With DFT (PBEsol), we obtain for Br substituting for S (next to 1 Hg and 3 Zn) in HgZnS2 [P63mc] (1 in 16) a substitution energy of 0.7 eV. Calculations on fluorine replacing oxygen (F_O) (next to 1 Ge and 2 Si) in Ge1 O4 Si1 [Cmmm] (1-in-16 replacement) with DFT (PBEsol) (remark: doubtful) yield a substitution energy of 2.1 eV. Calculations on lithium replacing zinc (Li_Zn) in IGZO [R3m] (1-in-4 replacement) with MACE-MPA-0 (machine-learned potential) yield a substitution energy of 0.1 eV. With DFT (PBEsol), we obtain for B substituting for C in Ti2CN [P4/mmm] (1 in 8) a substitution energy of 0.9 eV.